First-principles data

Compound; Space group; Case; Functional; Remark; Formation energy [eV]
InAl3As4; P3m1; neutral Al-on-In antisite, 32-atom cell, from the pure elements; r2SCAN; -; -0.7
SnTi₄N₂O; P-6m2; neutral Ti vacancy (3-fold site), 32 atoms per supercell, pure elements as reference; LDA; doubtful: it includes the strain energy of another functional's geometry; 2.6
Hg₃Cd₃S₄Te₂; P3m1; neutral S vacancy (site 1 of 4), 48 atoms per supercell, pure elements as reference; r2SCAN; -; 3.3
Ti2TaSi6; C222; neutral Si vacancy (10-fold site), 36-atom cell, from the pure elements; HSE06; doubtful: it includes the strain energy of another functional's geometry; 3.1
Bi₃Mg₄; I-43d; neutral Mg-on-Bi antisite, supercell of 28 atoms, under bismuth-rich conditions; r2SCAN; -; 0.9
Zn₃Rb₂O₄; C2/c; neutral Zn vacancy (site 2 of 2), 36 atoms per supercell, pure elements as reference; LDA; doubtful: it includes the strain energy of another functional's geometry; 5.1
ZrVF6; I4/mmm; neutral Zr-on-V antisite, 32-atom cell, from the pure elements; PBEsol; doubtful; 0.1
ZnCd₃STe₃; Amm2; neutral Te vacancy (next to 3 Cd and 1 Zn), 32 atoms per supercell, pure elements as reference; PBEsol; -; 1.6
In₆NAs₅; Cm; neutral In vacancy (site 2 of 4), 36 atoms per supercell, pure elements as reference; LDA; doubtful: it includes the strain energy of another functional's geometry; 3.3
Cu₂CoRuTi₄; P4mm; neutral Ti-on-Ru antisite, 32 atoms per supercell, pure elements as reference; PBEsol; -; -0.2
AlAu₈Pd₂; P-1; neutral Au vacancy (site 4 of 4), 33 atoms per supercell, pure elements as reference; rev-vdW-DF2; doubtful: it includes the strain energy of another functional's geometry; 0.6
vacancy-ordered double perovskite Cs2TeCl6; Fm-3m; neutral Cl vacancy, 36-atom cell, from the pure elements; r2SCAN; -; 2.0
Sn₉La₂Mg; P4/mmm; neutral Sn vacancy (site 1 of 4), 24 atoms per supercell, pure elements as reference; optB86b-vdW; doubtful: it includes the strain energy of another functional's geometry; 0.6
AlZr₄C₃; P6₃/mmc; neutral C vacancy (site 2 of 2), 48 atoms per supercell, pure elements as reference; HSE06; doubtful: it includes the strain energy of another functional's geometry; 2.6
MoWTi₂Te₈; Pmm2; neutral Li at an interstitial site, 24 atoms per supercell, pure elements as reference; optB88-vdW; doubtful: it includes the strain energy of another functional's geometry; -1.0
AlGa₇TeSe₇; P3m1; neutral Se vacancy (site 6 of 7), 48 atoms per supercell, pure elements as reference; r2SCAN+D4; -; 3.3